Computed values

- AuCa₄Cu (I422, #97), +2% equibiaxial strain in (001), other strain components zero: PBEsol near-Fermi-level density of states (DOS, window half-width ≈ 0.2 eV) 0.738 states/eV per atom, energy relative to the unstrained structure 5.925 meV atom⁻¹, avg. in-plane stress (+ = tension) 1.616 GPa